Computed values

With r²SCAN, we obtain for Zn3Al24O40 (Cm) a formation energy from the elements of -3.1 eV per atom.

Calculations on Y6C2N (C2/m) (no spin) with r²SCAN yield a formation energy from the elements of -0.7 eV per atom.